{"formula": "reaction Rh(CH2CHCHCH2)Cp(g) + 18 H2O(g) → Rh(s) + 9 CO2(g) + 47/2 H2(g)", "xc": "RPBE//rev-vdW-DF2", "remark": "this method missed its lab check, putting depositions too far uphill", "ΔEel for the reaction [eV]": 6.39, "free energy change of the reaction at 200 °C, 1 bar of each gas [eV]": -4.41, "free energy change of the reaction at 300 °C, 1 bar of each gas [eV]": -5.81, "free energy change of the reaction at 400 °C, 1 bar of each gas [eV]": -7.28}
{"formula": "the reaction Ru(acac)3(g) + 57/2 O3(g) → Ru(s) + 9 CO2(g) + 6 CO(g) + 57/2 O2(g) + 21/2 H2O(g)", "case": "acac: acetylacetonate", "xc": "rev-vdW-DF2", "remark": "this method missed its lab check, putting depositions too far uphill", "ΔEel for the reaction [eV]": -89.23, "free energy change of the reaction at 200 °C, 1 bar of each gas [eV]": -106.69, "free energy change of the reaction at 300 °C, 1 bar of each gas [eV]": -110.31, "free energy change of the reaction at 400 °C, 1 bar of each gas [eV]": -113.85}
{"formula": "reaction MoH2Cp2(g) + 20/3 O3(g) → Mo(s) + 10 CO2(g) + 6 H2(g)", "xc": "r2SCAN+rVV10//rev-vdW-DF2", "remark": "this method missed its lab check, putting depositions too far uphill", "ΔEel for the reaction [eV]": -51.64, "free energy change of the reaction at 200 °C, 1 bar of each gas [eV]": -57.23, "free energy change of the reaction at 300 °C, 1 bar of each gas [eV]": -58.28, "free energy change of the reaction at 400 °C, 1 bar of each gas [eV]": -59.33}
{"formula": "the reaction Ir(EtCp)(cod)(g) + 27/8 HCHO(g) → Ir(s) + 21/8 cyclo[C(CHCH3)CHCHCHCH](g) + 27/8 H2O(g)", "case": "cod: 1,5-cyclooctadiene", "xc": "rev-vdW-DF2", "remark": "this method missed its lab check, putting depositions too far uphill", "ΔEel for the reaction [eV]": -1.55, "free energy change of the reaction at 200 °C, 1 bar of each gas [eV]": -3.07, "free energy change of the reaction at 300 °C, 1 bar of each gas [eV]": -3.39, "free energy change of the reaction at 400 °C, 1 bar of each gas [eV]": -3.71}